First-principles data

CsPbBr₃ (space group I4/mcm), -0.8% biaxial strain parallel to (110); r2SCAN; strain energy per atom: 0.824 meV/atom; direction-averaged in-plane stress σip (positive for tension): -0.411 GPa
Hg₄CdSe₂Te₃ (space group Imm2), (010)-plane biaxial strain: +1%, cell clamped out of plane; PBEsol; strain energy per atom: 1.987 meV/atom; direction-averaged in-plane stress σip (positive for tension): 0.972 GPa
MgCdGe₂As₄ (space group I4̄), uniaxial ε_[100] = +2%, ε⊥ = 0; PBEsol; strain energy per atom: 2.630 meV/atom; uniaxial stress (tension positive): 1.688 GPa
chalcopyrite AgAlTe₂, +0.8% [110] uniaxial strain; r2SCAN; strain energy per atom: 0.287 meV/atom; uniaxial stress (tension positive): 0.374 GPa
InNbO4 (space group Pnc2), +1.2% biaxial strain in the (001) plane; PBEsol; strain energy per atom: 2.967 meV/atom; direction-averaged in-plane stress σip (positive for tension): 3.277 GPa
Zn₂SiO₄ phase III, strained +3% in shear between [001] and [010]; N12; strain energy per atom: 1.654 meV/atom; shear stress component: 1.333 GPa
zinc-blende HgTe, +2% [111] uniaxial strain; r2SCAN; strain energy per atom: 2.234 meV/atom; uniaxial stress (tension positive): 1.044 GPa
AlB₃N₄ (space group P4̄m2), +1.5% [110] uniaxial strain; vdW-DF3-opt1; strain energy per atom: 2.245 meV/atom; uniaxial stress (tension positive): 7.099 GPa
CdI2-type HfSe₂, strained +3.6% in shear between [11̄00] and [112̄0]; LDA; strain energy per atom: 4.635 meV/atom; shear stress component: 1.772 GPa
GaAl₂PAs₂ (space group I4̄m2), +2.4% biaxial strain parallel to (001); GFN1-xTB (tight binding); strain energy per atom: 6.631 meV/atom; direction-averaged in-plane stress σip (positive for tension): 1.916 GPa
β-BeO, +3% biaxial strain parallel to (110); r2SCAN+D3(BJ); strain energy per atom: 19.18 meV/atom; direction-averaged in-plane stress σip (positive for tension): 13.97 GPa
K₂AgSb (space group Cmcm), uniaxial ε_[100] = -2.25%, ε⊥ = 0; r2SCAN; strain energy per atom: 2.248 meV/atom; uniaxial stress (tension positive): -0.960 GPa
SnZn₄Se₅ (space group Imm2), -0.5% biaxial strain parallel to (001); PBEsol; strain energy per atom: 0.198 meV/atom; direction-averaged in-plane stress σip (positive for tension): -0.258 GPa
Mg3ZnO4 (space group R-3m), -1% uniaxial strain along [0001]; PET-OMat-S (machine-learned potential); strain energy per atom: 0.910 meV/atom; uniaxial stress (tension positive): -2.949 GPa
ordered Mg₀.₈Zn₀.₂O (space group Immm), -1% biaxial strain parallel to (010); rigid-ion Morse (force field); strain energy per atom: 2.035 meV/atom; direction-averaged in-plane stress σip (positive for tension): -3.546 GPa
Sc₂RuPt (space group P4/mmm), +1% biaxial strain parallel to (100); r2SCAN; strain energy per atom: 3.039 meV/atom; direction-averaged in-plane stress σip (positive for tension): 3.024 GPa
Mg₅ZnO₆ (space group R32), +0.5% biaxial strain parallel to (0001); WC; strain energy per atom: 0.451 meV/atom; direction-averaged in-plane stress σip (positive for tension): 1.250 GPa
RbAuC₂ (space group P4/mmm), -4.5% [001] uniaxial strain; PBEsol; strain energy per atom: 77.50 meV/atom; uniaxial stress (tension positive): -23.27 GPa
BiSbSTe2 (space group Cm), -1% uniaxial strain along [010]; PET-OMAD-S+D3(BJ) (machine-learned potential); strain energy per atom: 0.353 meV/atom; uniaxial stress (tension positive): -0.426 GPa
Ba2SrAs2 (space group P-3m1), +0.75% biaxial strain in the (0001) plane; PBEsol; strain energy per atom: 0.802 meV/atom; direction-averaged in-plane stress σip (positive for tension): 0.490 GPa
SrMg2H6 (space group P-31m), -0.75% biaxial strain in the (11-20) plane; vdW-DF-C09; strain energy per atom: 0.330 meV/atom; direction-averaged in-plane stress σip (positive for tension): -0.518 GPa
Sb3Se2 (space group R-3m), -3.6% biaxial strain in the (0001) plane; PBEsol (remark: doubtful); strain energy per atom: 13.53 meV/atom
Mg₆SO₃Se₂ (space group P1), +3% biaxial strain parallel to (100); r2SCAN+rVV10; strain energy per atom: 13.64 meV/atom; direction-averaged in-plane stress σip (positive for tension): 4.128 GPa
Ga4Al3PAs6 (space group R3m), +3% uniaxial strain along [0001]; SevenNet-0 (machine-learned potential); strain energy per atom: 5.913 meV/atom; uniaxial stress (tension positive): 2.747 GPa